Calculated properties

With rev-vdW-DF2, we obtain for an ordered monolayer of the phosphonic acid C10H6F17O3P (R-PO(OH)2 → RPO3H* + H*, R = 1H,1H,2H,2H-perfluorodecyl, H* on a surface anion) on pristine m-HfO₂(1̄11) (grafting density 3.44 molecules/nm², 3 per simulation cell) a number of gauche defects in the tails of 0 per cell, an average number of bonds between adsorbate and surface, Nb of 2 per molecule and a mean bond length between adsorbate O and surface Hf of 2.20 Å.
With rev-vdW-DF2, we obtain for an ordered monolayer of the phosphonic acid C8H19O3P (R-PO(OH)2 → RPO3* + H2, R = octyl) on unfunctionalized TiN(100) (grafting density 3.2 molecules/nm², 2 per simulation cell) a number of gauche defects in the tails of 0 per cell, an average number of bonds between adsorbate and surface, Nb of 3 per molecule and a mean bond length between adsorbate O and surface Ti of 2.01 Å.